Simulation summary

## wurtzite aluminium nitride (P6_3mc, hexagonal), Li(Al)-Li(Al), charge -1, spin 1/2, about C1 symmetry, nucleus: N with 1 N at 1.40 Å, 2 Al at 1.93 to 1.94 Å and 1 Li at 2.03 Å, 1.4 Å from the atom with the most spin
PBEsol on HSE06 geometries results
remark: the ground state is unsure
isotropic ¹⁴N hfcc: 8.26 MHz
axial part b of the ¹⁴N hyperfine interaction (A∥ = a_iso + 2b): 17.8 MHz
∫(ρ↑ − ρ↓) dV over the atom's Voronoi cell: 0.353 electrons